Simulation summary

With AM05, we obtain for Ti3Cr2MoN6 (space group P-6) (remark: doubtful: it includes the strain energy of another functional's geometry) an E<sub>form</sub> of -1.13 eV atom⁻¹.

With PBE, we obtain for AlInGa₂Sb₄ (aluminum indium gallium antimonide) (space group No. 6) an E<sub>form</sub> of -0.14 eV atom⁻¹.

Calculations on trigonal ordered Al<sub>0.25</sub>Ga<sub>0.75</sub>Sb (space group P3m1, #156) with MACE-MPA-0 (machine-learned potential) yield an E<sub>form</sub> of -0.17 eV atom⁻¹.

With PET-MAD-S 1.6+D3(BJ) (machine-learned potential), we obtain for trigonal HfSSe (space group P3m1, #156) an E<sub>form</sub> of -1.72 eV atom⁻¹.

With PET-OMat-S (machine-learned potential), we obtain for orthorhombic CsKBa<sub>4</sub>As<sub>2</sub>Br<sub>4</sub> (space group Imm2, #44) an E<sub>form</sub> of -1.65 eV atom⁻¹.

Calculations on tetragonal Hf-Ni-Al compound Hf<sub>2</sub>Ni<sub>2</sub>Al (space group P4/mbm, #127) with PBE yield an E<sub>form</sub> of -0.58 eV atom⁻¹.

Calculations on KMg4AsO3 (space group P-6m2) with WC yield an E<sub>form</sub> of -1.73 eV atom⁻¹.

Calculations on monoclinic ordered TiSi<sub>0.5</sub>Ge<sub>0.5</sub> (space group C2/m, #12) with PW91 (remark: doubtful: it includes the strain energy of another functional's geometry) yield an E<sub>form</sub> of -0.47 eV atom⁻¹.